Computed values

L21 HfPd2Sn, -1.6% biaxial strain in the (001) plane | HSE | density of electronic states g(E) within roughly 0.2 eV on either side of the Fermi level: 0.297 states/eV per atom | ⟨vF⟩: 6.098 10⁵ m/s | E_strain: -0.081 meV/atom | mean in-plane stress (negative in compression): 0.071 GPa